| formula | space group | case | lab value | theory | remark | result |
|---|---|---|---|---|---|---|
| GaTe | R3m | - | - | r²SCAN | doubtful: it includes the strain energy of another functional's geometry | energy relative to the P63/mmc phase -0.05 meV per atom |
| HfNbTi2O8 | Pmmm | - | - | GGA-PBE | - | formation energy from the elements -2.98 eV/atom |
| Nb<sub>2</sub>Se<sub>5</sub> (niobium selenide) | I4/mmm, No. 139 | - | - | SevenNet-0 (machine-learned potential) | - | frequency of the lowest Γ-point optical mode (negative values denote imaginary frequencies) -64.05 cm^-1 |
| O<sub>2</sub>Si | C2/c, No. 15 | - | O2Si (phase not stated): band gap 9.0 eV (indirect) | GW (G0W0@PBE) | - | calculated band gap 8.89 eV |
| Bi2PtSnO6 | R-3 | - | - | SevenNet-0 (machine-learned potential) | - | volume 14.3 Å3/atom |
| InGaO<sub>3</sub> (indium gallium oxide) | R32, No. 155 | - | InGaO3 (β-Ga2O3 type, C2/m): band gap 3.3 eV (approximate) | HSE06@PBE | doubtful: the step to a band edge, which was taken from another method's bands, may not hold here | calculated band gap 2.97 eV |
| TiCrCSi | R3m | - | - | GGA-PBEsol | - | formation energy from the elements -0.46 eV/atom |
| GeSiO4 | Cmmm | +0.8% uniaxial strain along [100] | - | GGA-PBEsol | - | frequency of the lowest Γ-point optical mode (negative values denote imaginary frequencies) 184.0 cm^-1; average high-frequency dielectric constant 3.893 |
| IrRhAl<sub>6</sub> intermetallic | P-6m2, No. 187 | with the lattice vectors of IrRhCu<sub>6</sub> | - | vdW-DF2 | - | D(E) averaged from about 0.2 eV below to about 0.2 eV above E<sub>F</sub> 0.238 states/eV per atom |
| HfMoN<sub>2</sub> (hafnium molybdenum nitride) | P-6m2, No. 187 | - | - | GGA-PBE | - | D(E) averaged from about 0.2 eV below to about 0.2 eV above E<sub>F</sub> 0.636 states/eV per atom; mean magnitude of the group velocity on the Fermi surface 2.775 10⁵ m/s |
| ordered Na<sub>0.5</sub>Li<sub>2.5</sub>P | P3m1, No. 156 | - | - | LDA | - | m<sub>e</sub>* 0.35 m₀ |
| Si2CGe | Pmn21 | +1.5% biaxial strain in the (001) plane | - | GGA-PBEsol | - | volume 15.0 Å3/atom |
| GeHgSTe | P4/mmm, No. 123 | - | - | GGA-PBEsol | - | mass density 7.581 g cm⁻³; nearest-neighbor distance averaged over all atoms 2.833 Å; lattice parameter along the a axis 4.006 Å; lattice parameter c 5.909 Å; average distance from the Ge site to its 6 nearest neighbors 2.873 Å |
| YScNb<sub>2</sub>O<sub>8</sub> (yttrium scandium niobium oxide) | P2, No. 3 | - | - | GGA-PBEsol | - | calculated band gap 3.35 eV |
| Ge3N2P2 | Pm | +2% biaxial strain in the (001) plane | - | GGA-PBE | - | longest P–X distance (X = first-shell neighbor) 2.713 Å; ε<sub>⊥</sub> (normal to the (001) plane) -2.058 % |
| BaSe<sub>3</sub> (barium selenide) | P-42<sub>1</sub>m, No. 113 | ε = +3% along [100], all other strain components zero | - | GGA-PBEsol | doubtful | average high-frequency dielectric constant 9.188; static refractive index n(0) averaged over directions 3.031 |